Simulation summary

Ni3PtSi8 (space group Pm-3m)
functional: PET-OMAD-S (machine-learned potential)
cell volume per atom: 13.8 Å³ per atom

LiFeF6 (space group R-3, No. 148), +5.4% shear strain between [0001] and [11-20]
functional: LDA+U
remark: doubtful: it relaxed to a cell whose proportions differ from the given one's by over 8%
minimum optical phonon frequency ω_min at the Γ point (imaginary modes negative): 147.8 1/cm

Ge3In2S6 (space group R3m)
functional: rVV10
E_form: -0.50 eV per atom

Cu2CdGeSeTe3 (space group Cm, No. 8)
functional: PBEsol
average DOS within approximately ±0.2 eV of the Fermi level: 0.057 states/eV per atom
shear modulus (VRH average): 21.96 GPa
polycrystalline Young's modulus (Hill): 58.30 GPa
Poisson's ratio (Hill): 0.328
longitudinal sound speed in the polycrystalline material: 3.761 km s⁻¹
isotropic aggregate VS: 1.904 km s⁻¹

RaPbSe2 (space group R-3m, No. 166)
functional: HSE06
minimum optical phonon frequency ω_min at the Γ point (imaginary modes negative): 31.39 1/cm

KSnFI2 (space group P21/m, No. 11)
functional: r2SCAN+D3(BJ)
E_form: -1.75 eV per atom

MgZrRuCu (space group P4mm)
functional: LDA
theoretical band-gap energy: 0.00 eV

Mg2Zn3CdSe6 (space group P1, No. 1)
functional: PET-OMat-S (machine-learned potential)
bulk elastic modulus: 49 GPa

ScZrCuZn (space group P4mm)
functional: optB86b-vdW
average DOS within approximately ±0.2 eV of the Fermi level: 1.110 states/eV per atom
mean carrier speed at the Fermi energy: 1.970 10⁵ m/s
spin polarization P close to the Fermi level: 1.17 %
highest spin moment of any atom: 0.189 μB

Ca4TeSI2 (space group P2/m, No. 10)
functional: r2SCAN
mean nearest-neighbour (NN) distance of iodine for a coordination number of 6: 3.326 angstrom

HgGaS2 (space group I4/mcm, No. 140)
functional: PBEsol
remark: without LO-TO splitting
highest-frequency Γ mode without LO–TO splitting: 339 1/cm

Fr3LuF6 (space group I4/m, No. 87)
functional: HSE06
theoretical min. direct gap: 7.327 eV